Simulation summary

## Cu2HgGeTe2S2 in Fmm2
WC results
formation energy from the elements: -0.1 eV per atom

## LaIr2GeSi in I4mm, Vac(Ir) (q = 0) center, periodic cell with 25 atoms
DFT-HSE06 results
DOS within ~0.4 eV of E_F: 0.299 states/eV per atom

## Ti4CrWGa4 in P4/m
TM results
magnetic moment: 0.2 Bohr magnetons per atom

## Lu2Zr2O7(110) in C2/m, 16.3 Å thick layer
DFT-HSE06 results
avg. NN distance r_NN: 2.001 Å
distance between the top and bottom atomic planes of the slab: 15.47 Å
shortest interatomic distance: 1.928 Å

## EuCd11 in I41/amd, He(i) (q = 0) center, periodic cell with 24 atoms
DFT-PBEsol results
spin polarisation of the electronic states near the Fermi level: 56.34 %
total spin moment per cell: 14.06 μB
maximum atom-resolved spin moment: 6.913 μB

## RbCa2Cl5(100) in Immm, 6.3 Å thick layer
DFT-HSE06 results
avg. NN distance r_NN: 2.760 Å
distance between the top and bottom atomic planes of the slab: 6.067 Å
shortest interatomic distance: 2.604 Å

## LaTaGe(100) in P4/nmm, 6.1 Å thick layer
r2SCAN+SOC results
work function Φ: 3.3 eV

## Ca4Pb6As6O24BrCl in P-3
DFT-PBEsol results
bulk modulus K: 64 GPa

## Sr6S5Se(010) in C2/m, 19.1 Å thick layer
DFT-HSE06 results
ionization potential (IP): 4.6 eV

## Pd8In in I4/mmm, (110) surface, 5.9 Å film
DFT-HSE06 results
work function Φ: 5.0 eV

## In2GaTeSe2 in Cm, sheet, thickness 1 layer
DFT (LDA) results
remark: doubtful: it includes the strain energy of another functional's geometry
formation energy from the elements: -0.4 eV per atom

## Rh3NiGa2 in P4/mmm
DFT-r2SCAN results
magnetic moment: 0.3 Bohr magnetons per atom